crystal & case & functional & remark & conductivity effective mass along c for the undoped host with rigid bands at the same hole concentration [m_0] & hole optical effective mass perpendicular to c from the rigid bands of the pristine host at equal carrier density [m_0] \\
\hline
InAlP2 (P-4m2) with Zn on 6.25% of the In sites (6.8×10²⁰ cm⁻³) & ordered alloy, periodic array of neutral dopants, at the undoped r2SCAN lattice, no spin-orbit coupling & r²SCAN & the same calculation in HSE06 missed its lab check & 0.747 & 0.625 \\